According to transition-state theory on rev-vdW-DF2//r²SCAN+rVV10, the reaction O-H* + Ru(acac)2(CO)2 → O-Ru(acac)(CO)2* + Hacac (Ru(acac)2(CO)2 = bis(acetylacetonato)dicarbonylruthenium) at a full inhibitor layer of (dimethylamino)trimethylsilane (bound by SiMe3(NMe2) + H* → SiC3H9* + C2H7N; 2.8 per nm²) on amorphous SiO<sub>2</sub> surface with an OH density of 4.1 nm⁻² (supercell area 1.45 nm², p<sub>gas</sub> = 10 Pa) (remark: not checked against measurements; from a constrained structure, not a true saddle; one patch of a glass that a learned potential made; the slab has a lower form; with estimated vibrations) has a log10 of the rate constant of the reaction from the adsorbed state in s⁻¹ (250 °C) of -29.6.
At the transition-state theory on optB88-vdW//r²SCAN+rVV10 level, the reaction [C5HF6O2]* + HfCp(NMe2)3 → NMe2* + [C5HF6O2]Hf(C5H5)(NMe2)2 (HfCp(NMe2)3 = (cyclopentadienyl)tris(dimethylamido)hafnium) at a full inhibitor layer of hexafluoroacetylacetone (enol) (bound by Hhfac + NH2* → C5HO2F6* + NH3; 1.7 per nm²), less one molecule per cell, on a-Si<sub>3</sub>N<sub>4</sub> with 4.3 NH<sub>2</sub>/nm² and 4.3 NH/nm² (supercell area 1.16 nm², p<sub>gas</sub> = 10 Pa) (remark: not checked against measurements; a higher saddle may lie on the way; from a constrained structure, not a true saddle; its edge-sharing tetrahedra may be unusually reactive; one patch of a glass that a learned potential made; other bonds change too; the slab has a lower form; with estimated vibrations) shows a log10 of the rate constant of the reaction from the adsorbed state in s⁻¹ (250 °C) of -12.5.
According to transition-state theory on optB88-vdW//r²SCAN+rVV10, the reaction O-[C3H9Si]* + Ru(EtCp)2 → O-Ru(EtCp)* + [C3H9Si]EtCp (Ru(EtCp)2 = bis(ethylcyclopentadienyl)ruthenium) at a full inhibitor layer of (dimethylamino)trimethylsilane (bound by SiMe3(NMe2) + H* → SiC3H9* + C2H7N; 3.4 per nm²), less one molecule per cell, on amorphous TiO<sub>2</sub> surface with an OH density of 4.1 nm⁻² (supercell area 1.46 nm², p<sub>gas</sub> = 10 Pa) (remark: not checked against measurements; one patch of a glass that a learned potential made; with estimated vibrations) has a log10 of the rate constant of the reaction from the adsorbed state in s⁻¹ (250 °C) of -27.1.
According to transition-state theory on rev-vdW-DF2//r²SCAN+rVV10, the reaction CoCp2 → Co(C5H5)* + C5H5* (CoCp2 = bis(cyclopentadienyl)cobalt) on Cu(111) (clean surface) (supercell area 0.88 nm², p<sub>gas</sub> = 10 Pa) (remark: this method missed its lab check on sticking probabilities; a higher saddle may lie on the way; an unconfirmed saddle; with estimated vibrations) has a log10 of the rate constant of the reaction from the adsorbed state in s⁻¹ (250 °C) of -3.3.
According to transition-state theory on rev-vdW-DF2//r²SCAN+rVV10, the reaction O-[C4H12NSi]* + HfCp2Cl2 → O-Hf(C5H5)2Cl* + [C4H12NSi]Cl (HfCp2Cl2 = dichlorobis(cyclopentadienyl)hafnium) at a full inhibitor layer of bis(dimethylamino)dimethylsilane (bound by SiMe2(NMe2)2 + H* → SiC4H12N* + C2H7N; 1.7 per nm²), less one molecule per cell, on amorphous HfO<sub>2</sub> surface with an OH density of 6.7 nm⁻² (supercell area 1.19 nm², p<sub>gas</sub> = 10 Pa) (remark: not checked against measurements; an unconfirmed saddle; one patch of a glass that a learned potential made; with estimated vibrations) has a log10 of the rate constant of the reaction from the adsorbed state in s⁻¹ (250 °C) of -10.9.
At the transition-state theory on rev-vdW-DF2//r²SCAN+rVV10 level, the reaction Mo(cht)(CO)3 → C10H7MoO3* + H* (by C-H scission; Mo(cht)(CO)3 = tricarbonyl(cycloheptatriene)molybdenum) at a full inhibitor layer of acetic acid (bound by AcOH → C2H3O2* + ½ H2; 7.4 per nm²), less one molecule per cell, on bare W(110) (1.48 nm² cell, gas at 10 Pa) (remark: not checked against measurements; a lower path may exist; with estimated vibrations) shows a log10 of the rate constant of the reaction from the adsorbed state in s⁻¹ (250 °C) of -19.3.
At the transition-state theory on rev-vdW-DF2//r²SCAN+rVV10 level, the reaction RuCpEt(CO)2 → Ru(C5H5)Et(CO)* + CO* (RuCpEt(CO)2 = dicarbonyl(cyclopentadienyl)(ethyl)ruthenium) at a full inhibitor layer of acetic acid (bound by AcOH → C2H3O2* + ½ H2; 7.6 per nm²) on Ru(0001) (clean surface) (supercell area 1.57 nm², p<sub>gas</sub> = 10 Pa) (remark: not checked against measurements; a surface atom is drawn up, over an unknown barrier; from a constrained structure, not a true saddle; the top may be a constrained point on the way into the layer; with estimated vibrations) shows a log10 of the rate constant of the reaction from the adsorbed state in s⁻¹ (250 °C) of -37.2.
According to transition-state theory on HSE06-D3(BJ)//r²SCAN+rVV10, the reaction O-H* + Hf(NMe2)4 → O-Hf(NMe2)3* + HNMe2 (Hf(NMe2)4 = tetrakis(dimethylamido)hafnium) at a full inhibitor layer of acetic acid (bound by AcOH + OH* → C2H3O2* + H2O; 5.4 per nm²), less one molecule per cell, on amorphous Al2O3 with 7.2 OH per nm² (1.11 nm² cell, gas at 10 Pa) (remark: not checked against measurements; from a constrained structure, not a true saddle; one patch of a glass that a learned potential made; the reference layer relaxed to a lower form; the slab has a lower form; with estimated vibrations) has a log10 of the rate constant of the reaction from the adsorbed state in s⁻¹ (250 °C) of -9.1.
According to transition-state theory on optB88-vdW//r²SCAN+rVV10, the reaction Ru(EtCp)(dmpd) → Ru(dmpd)* + EtCp* (Ru(EtCp)(dmpd) = (2,4-dimethylpentadienyl)(ethylcyclopentadienyl)ruthenium) at a full inhibitor layer of butanethiol (bound by BuSH → C4H9S* + ½ H2; 5.6 per nm²), less one molecule per cell, on bare TiN(100) (1.78 nm² cell, gas at 10 Pa) (remark: not checked against measurements; from a constrained structure, not a true saddle; its electronic state is in doubt; the reference layer relaxed to a lower form; with estimated vibrations) has a log10 of the rate constant of the reaction from the adsorbed state in s⁻¹ (250 °C) of -47.5.
According to transition-state theory on optB88-vdW//r²SCAN+rVV10, the reaction [C5H7O2]* + CoCp2 → C5H5* + [C5H7O2]Co(C5H5)* (CoCp2 = bis(cyclopentadienyl)cobalt) at a full inhibitor layer of acetylacetone (enol) (bound by Hacac → C5H7O2* + ½ H2; 2.7 per nm²) on bare Co(0001) (1.47 nm² cell, gas at 10 Pa) (remark: not checked against measurements; a structure isn't fully relaxed; from a constrained structure, not a true saddle; with estimated vibrations) has a log10 of the rate constant of the reaction from the adsorbed state in s⁻¹ (250 °C) of -22.7.
According to transition-state theory on HSE06-D3(BJ)//r²SCAN+rVV10, the reaction O-[C3H9Si]* + Zr(NMe2)4 → O-Zr(NMe2)3* + [C3H9Si]NMe2 (Zr(NMe2)4 = tetrakis(dimethylamido)zirconium) at a full inhibitor layer of (dimethylamino)trimethylsilane (bound by SiMe3(NMe2) + H* → SiC3H9* + C2H7N; 3.0 per nm²) on hydroxylated monoclinic ZrO2(-111), with 4.5 bridging OH per nm² (1.33 nm² cell, gas at 10 Pa) (remark: not checked against measurements; a higher saddle may lie on the way; from a constrained structure, not a true saddle; with estimated vibrations) has a log10 of the rate constant of the reaction from the adsorbed state in s⁻¹ (250 °C) of -27.8.
At the transition-state theory on optB88-vdW//r²SCAN+rVV10 level, the reaction MoO2(acac)2 → C10H13MoO6* + H* (by C-H scission; MoO2(acac)2 = bis(acetylacetonato)dioxomolybdenum) at a full inhibitor layer of acetic acid (bound by AcOH → C2H3O* + O* + ½ H2; 3.9 per nm²) on Mo(110) (clean surface) (supercell area 1.54 nm², p<sub>gas</sub> = 10 Pa) (remark: not checked against measurements; with estimated vibrations) shows a log10 of the rate constant of the reaction from the adsorbed state in s⁻¹ (250 °C) of -18.8.
According to transition-state theory on HSE06-D3(BJ)//r²SCAN+rVV10, the reaction N-H* + RuCpEt(CO)2 → N-Ru(C5H5)(CO)2* + C2H6 (RuCpEt(CO)2 = dicarbonyl(cyclopentadienyl)(ethyl)ruthenium) on AlN(0001) with a mixed 3:1 NH<sub>2</sub>:NH<sub>3</sub> termination, one group on every top Al atom (supercell area 1.00 nm², p<sub>gas</sub> = 10 Pa) (remark: r2SCAN+rVV10 missed its lab check on sticking probabilities; a lower path may exist; the polar slab has an unscreened field; with estimated vibrations) has a log10 of the rate constant of the reaction from the adsorbed state in s⁻¹ (250 °C) of -13.9.